HSE06 gives Ni substituting for Al (Ni(Al)) in InAl₃As₄ (indium aluminum arsenide) (space group P-43m) (an ordered alloy) a nearest-neighbour Ni–As distance, charge state 0 of 2.40 Å, an off-centre displacement of the Ni atom at charge 0 of 0.01 Å, a nearest-neighbour Ni–As distance, charge state -1 of 2.41 Å, an off-centre displacement of the Ni atom at charge -1 of 0.13 Å, a nearest-neighbour Ni–As distance, charge state -2 of 2.39 Å and an off-centre displacement of the Ni atom at charge -2 of 0.00 Å.